DFT results

CuHfO3 (No. 194)
functional: DFT-r2SCAN
density: 7.41 g/cm³
energy above competing phases: 319 meV/atom
cohesive energy: 6.03 eV/atom
states at Fermi level: 0.32 per eV per atom